Calculations on NbCuS2 (P6_3/mmc) with r2SCAN yield a K/μ of 2.81, a P-wave velocity VP of 5.63 km/s, a shear-wave speed cs of 2.76 km/s, a Debye-averaged speed of sound of 3.10 km/s, a Debye temperature TD of 353 K and a theoretical minimum κL of 0.90 W m-1 K-1.